Computed values

the gas-phase reaction BCl2I → BClI + Cl by a collision-limit estimate on ωB97M(2)//PBE0-D3(BJ) (remark: not checked against measurements) → upper-limit estimate of log10(k∞ / s⁻¹) at T = 200 °C -36.9, upper-limit estimate of log10(k∞ / s⁻¹) at T = 300 °C -27.5, upper-limit estimate of log10(k∞ / s⁻¹) at T = 400 °C -20.9
TiN (100), bare, reaction WF6 → WF5* + F* at a full inhibitor layer of butanethiol (bound by BuSH → C4H9S* + ½ H2; 5.6 per nm²), 1.78 nm² cell, gas at 10 Pa by transition-state theory on optB88-vdW//r²SCAN+rVV10 (remark: not checked against measurements; an unconfirmed saddle; other bonds change too; the inhibitors move aside, over an unknown barrier; the reference layer relaxed to a lower form; with estimated vibrations) → common logarithm of the rate coefficient for the reverse process (per second) at 400 °C 0.8
gaseous IrI, name: iridium monoiodide by B2GP-PLYP-D3(BJ)//ωB97X-D3(BJ) (remark: not checked against measurements; a ground state's spin is unsure) → adiabatic electron affinity 1.94 eV
the reaction Ru(chd)* + O* → Ru(cyclo[CH2CHCHCHCHCH])* + OH* on Ru(0001), chd: 1,3-cyclohexadiene by rev-vdW-DF2 → C-H bond length in the transition state (breaking bond) 1.46 Å, hydrogen-oxygen distance in the activated complex (bond being formed) 1.22 Å, imaginary frequency of the transition state (magnitude, rigid slab) 1378 1/cm, q_ads(TS), net Bader charge -0.49 e, change in forward activation energy on including zero-point energy -0.17 eV
SiO2/Si(001) stack (structure 2), interstitial H (charge 0; spin moment 1 μB; 0.1 Å into the Si from the interface; nearest its centre are H at 0.0 Å, Si at 1.5 Å and Si at 2.3 Å) in a stack by PBEsol on HSE06 geometries (remark: atoms' shifts narrowly missed their lab check; one small model of the interface) → change in initial-state Si 2p binding energy caused by the defect at one atom 1.5 Å from its centre -0.33 eV, change in initial-state Si 2p binding energy caused by the defect at one atom 2.3 Å from its centre -0.10 eV, initial-state O 1s core-electron binding energy shift (ΔCEBE) induced by the defect on one atom lying 2.5 Å from its centre, the lower in value of 2 classes at that radius -0.04 eV, initial-state O 1s BE shift due to the defect for the atom with the higher of 2 distinct values 2.5 Å from its center 0.05 eV, change in initial-state O 1s binding energy caused by the defect at one atom 2.9 Å from its centre 0.04 eV, change in initial-state Si 2p binding energy caused by the defect at one atom 2.9 Å from its centre -0.01 eV
Mo (110), bare, reaction MoCl5 → MoCl4* + Cl* at a full inhibitor layer of pyridine (bound by pyridine → C5H4N* + ½ H2; 4.6 per nm²), less one molecule per cell,, 1.54 nm² cell by rev-vdW-DF2//r²SCAN+rVV10 (remark: not checked against measurements) → reaction energy before product desorption, relative to the separated reactants -2.60 eV
Si(100)-(2×1), with one OH and one H on each dimer, and every OH on the same side of the row, Al atom (bonded to 3 Cl, and to O of the surface) of intact adsorbed AlCl3, coverage 0.85 per nm² by r²SCAN ΔSCF on r²SCAN+rVV10 geometries (remark: its lab check passed, but had no case like this; its calibration, in a metal, may not carry over) → BE(Al 2p3/2) relative to E_vac of the surface prior to adsorption (single-line experimental calibration) 79.68 eV
silicon-rich hydrogenated amorphous silicon nitride (SiN:H) with 13% H (modelled as Si52N56H16), reaction Si-Si + HF → Si-F + H-Si of one molecule with one Si-Si bond, at one 2.41 Å bond picked as typical, with the attacked Si bonded to 1 H, 2 N and 1 Si, and the leaving Si to 3 N and 1 Si at angles of 107°, 110° and 111° to the bond by transition-state theory on r²SCAN+rVV10 (remark: not checked against measurements; the glass is a bond-switching model; other bonds change too; no tunnelling or back reaction) → log10 of the pre-exponential factor in s⁻¹ at 900 °C, including the zero-point contribution 13.4
hexagonal Zr (space group P6_3/mmc), interstitial hydrogen (H_i) diffusion, no tunneling, in the fastest direction, nearly isotropic by r²SCAN+rVV10 + harmonic transition-state theory on rescaled r²SCAN geometries and vibrations (remark: the same calculation in r2SCAN missed its lab check on activation energies) → log10 diffusivity (m²/s, T = 100 °C) -12.7, log10 diffusivity (m²/s, T = 400 °C) -9.8, log10 diffusivity (m²/s, T = 800 °C) -8.4, activation energy for diffusion from the Arrhenius slope at 400 °C 0.49 eV, base-10 logarithm of the Arrhenius prefactor for diffusion in m²/s at 400 °C -6.1
bare CoSi2(111), ending in a Si-Co-Si trilayer, O atom (in CHO; bonded to C, and to Si of the surface) of reacted HCOOH (split into OH (on Si) and CHO (on Co and Si)), coverage 0.91 per nm² by r²SCAN ΔSCF on r²SCAN+rVV10 geometries (remark: not checked against measurements; other products may be lower) → ΔEB(O 1s) relative to C-bonded O in HCOOH gas with the surface's pre-adsorption work function added -1.87 eV, initial-state contribution to the O 1s core-level shift relative to O bonded to C in gas-phase HCOOH, with the work function of the adsorbate-free surface added 2.19 eV, O 1s final-state shift (screening part only) vs. C-bonded O in HCOOH(g), after adding the adsorbate-free surface work function -4.06 eV
methylated amorphous SiO2 (a model of SiOCH), with 2.8 Si-CH3 and 1.4 OH per nm², reaction [C4H11NSi]H* + RuO4 → [C4H11NSi]ORuO2(OH)* at a full inhibitor layer of bis(dimethylamino)dimethylsilane (bound by SiMe2(NMe2)2 + H* → SiC4H12N* + C2H7N; 0.7 per nm²), 1.45 nm² cell, gas at 10 Pa by transition-state theory on optB88-vdW//r²SCAN+rVV10 (remark: not checked against measurements; one patch of a glass that a learned potential made; the slab may have a lower form; with estimated vibrations) → Arrhenius activation energy of the surface reaction starting from the adsorbed state at 250 °C 0.20 eV, log10 of the first-order rate constant for reaction of the adsorbed species, in s⁻¹, at 250 °C 10.5, common logarithm of the rate coefficient for the reverse process (per second) at 250 °C 5.4, log10 of the one-way (forward) rate per site in s⁻¹ at 250 °C, with no reverse reaction 3.9
CH2NH(ads) on Ir(111) by RPBE//rev-vdW-DF2 (remark: the same calculation in rev-vdW-DF2 missed its lab check on binding energies) → harmonic Gibbs free energy of adsorption at 10 Pa and 200 °C 0.40 eV, harmonic Gibbs free energy of adsorption at 10 Pa and 300 °C 0.68 eV, harmonic Gibbs free energy of adsorption at 10 Pa and 400 °C 0.95 eV
Co (space group P63/mmc), interstitial H at the basal ⟨a⟩ edge dislocation, Burgers vector 1/3⟨11-20⟩, line along ⟨1-100⟩, glide plane (0001), one defect per 8.7 Å of line by RPBE → dNN(H) in the bulk 1.81 Å, Löwdin atomic charge on H (bulk) -0.26 e, Hirshfeld moment on the H atom in the bulk crystal 0.01 μB
H elimination from adsorbed cyclo[C(CHCH)CHCHCHCH] to adsorbed cyclo[C(CHC)CHCHCHCH] plus adsorbed H on the Al-terminated RuAl(100) surface by harmonic transition-state theory on optB88-vdW//rev-vdW-DF2 (remark: the same calculation in rev-vdW-DF2 missed its lab check on barriers) → lg(k_fwd/s⁻¹) at 200 °C 2.8, lg(k_fwd/s⁻¹) at 300 °C 4.6, lg(k_fwd/s⁻¹) at 400 °C 5.8, log10 of the reverse reaction rate per site in s⁻¹ at unit coverages and 300 °C 10.4
amorphous SiC:H dielectric whose H atomic fraction is 42% (represented by Si40C44H60), reaction Si-C + H2 → Si-H + H-C of one molecule with one Si-C bond, at one 1.88 Å bond picked as typical, with the attacked Si bonded to 4 C, and the leaving C to 2 H and 2 Si at angles of 107°, 108° and 111° to the bond by r²SCAN on r²SCAN+rVV10 geometries (remark: the same calculation in r2SCAN+rVV10 missed its lab check on reaction energies; the glass is a bond-switching model) → reaction energy relative to the gas-phase molecule and the pristine glass (negative = exothermic) 1.13 eV
intermediate in the aqueous oxidation of the Si-H bond of SiH2(GeH3)-H (a cluster model of SiGe) by HO2⁻, 3 further explicit waters, etchant at 1 mol/L, multistep oxidation; at this point: adduct by ωB97M-V/SMD//B3LYP-D4 → Wiberg bond index of the Si–H bond to the leaving group 0.87, IAO charge on the central Si atom 0.71 e, IAO charge q(H) of the leaving atom -0.19 e, WBI of the newly formed Si–O bond 0.41
amorphous Si3N4 with 4.3 NH2 and 4.3 NH per 100 Å² of surface, reaction [CHO2]* + Ru(tmm)(CO)3 → [CHO2]Ru(tmm)(CO)2* + CO (Ru(tmm)(CO)3 = tricarbonyl(trimethylenemethane)ruthenium) at a full inhibitor layer of HCOOH (bound by HCOOH + NH2* → CHO2* + NH3; 4.3 per nm²), less one molecule per cell,, 1.16 nm² cell by HSE06-D3(BJ)//r²SCAN+rVV10 (remark: not checked against measurements; its edge-sharing tetrahedra may be unusually reactive; one patch of a glass that a learned potential made; the slab has a lower form) → transition-state level, with the zero of energy at the separated reactants 1.03 eV, reaction barrier from the adsorbed state 1.69 eV, reaction energy before product desorption, relative to the separated reactants 0.45 eV, reaction energy from the separated reactants to the separated products 0.70 eV
hexagonal AlN (space group P6_3mc), Cd_Al at the (11-20) prismatic stacking fault, with a shift of 1/2[1-101], charge -1 by r²SCAN → Bader charge of Cd at the site nearest the fault plane 0.96 e, nearest-neighbor distance of Cd on the site nearest the fault plane 2.106 Å, net atomic charge of Cd from Bader analysis, far from the fault 0.97 e, nearest-neighbor distance of Cd far from the fault 2.166 Å
TiN(111), with a full layer of O in the places of the next N, and H on one O in three versus methylated amorphous SiO2 (a model of SiOCH), with 2.8 Si-CH3 and 1.4 OH per nm², initial uptake of bis(ethylcyclopentadienyl)ruthenium after the inhibitor butylphosphonic acid (100 Pa; a layer with a one-molecule gap in each cell wherever it stays, which leaves SiOCH with none), precursor at 10 Pa by transition-state theory on rev-vdW-DF2//r²SCAN+rVV10 (no better than guessing on published processes) (remark: this method missed its lab check on sticking probabilities; first steps on ideal surfaces, not a film's selectivity; one patch of a glass that a learned potential made; the limits are for a further step that takes 1 s or no time; the slab may have a lower form; this approach missed its lab check on selectivity; uptake on SiOCH may be too high; uptake on oxidised TiN is rough) → lower limit of log10(uptake rate on oxidized TiN / uptake rate on SiOCH) at 150 °C 1.0, upper limit of log10 of the uptake rate on oxidised TiN over that on SiOCH at 150 °C 4
gas-phase dissociative ionization e⁻ + C5Me5H → C9H13⁺ (SMILES CC1=C(C)C(C)=C(C)[CH]1) + CH3 + 2 e⁻, parent molecule: pentamethylcyclopentadiene by ωB97M-V//ωB97X-D3(BJ) (remark: a ground state's spin is unsure) → reaction threshold energy from thermochemistry at 0 K 10.01 eV
amorphous InGaZnO4 (cooled at 3 K/ps), Zn atom (bonded to 4 O; to 5 O without the defect; 2.12 Å from the defect) at an O vacancy (charge +2; the missing O was bonded to 2 In, 1 Ga and 1 Zn; nearest metals In at 2.0 Å, Zn at 2.1 Å, Ga at 2.3 Å, In at 2.8 Å and In at 2.8 Å) by HSE06 on r²SCAN geometries (remark: such values missed their lab check; a learned potential made the glass; includes a lasting rearrangement of the glass; the sign means little, as η is near 1) → zinc-67 quadrupolar coupling C_Q -25.6 MHz
aqueous Si(OH)3-NHCH3 + H3PO4 reaction (Si–N cleavage, SiCN cluster model), 3 further explicit waters, etchant at 1 mol/L, associative path by r²SCAN-D4/SMD//B3LYP-D4 (remark: this method missed its lab check; the change with temperature is unreliable; ωB97M-V's Si-N barriers are far below those from measured etch rates) → log10 of the per-bond transition state theory rate in s⁻¹ at 80 °C in 1 M etchant 8.8, log10 of the per-bond transition state theory rate in s⁻¹ at 160 °C in 1 M etchant 9.7
amorphous In-Zn mixed oxide with a molar In-to-Zn ratio of 5:1, O atom (bonded to 4 In; 3.10 Å from the defect) at interstitial H (charge -1; as a hydroxyl; nearest metals In at 2.5 Å, In at 2.6 Å, In at 2.6 Å, In at 2.7 Å and In at 3.0 Å) by r²SCAN (remark: not checked against measurements; a learned potential made the glass; it may ionize in a larger cell; metals trap two of the electrons, and in HSE06 such forms are almost never as stable as charge +1; includes a lasting rearrangement of the glass; without the cell's charged background, about 0.2 eV higher per unit of positive charge; with the core hole its sign may differ) → initial-state oxygen 1s core-electron binding energy minus its mean value in the film without defects 0.22 eV, O 1s binding energy shift in the initial-state approximation, relative to the same atom without the defect -0.43 eV
wz-Ga0.75Sc0.25N with a cation-site Y concentration of 12.5%, stress-free, one quasi-random Ga30Sc12Y6N48 cell by r²SCAN+rVV10 (remark: not checked against measurements) → stiffened longitudinal acoustic velocity along c 6.73 km s⁻¹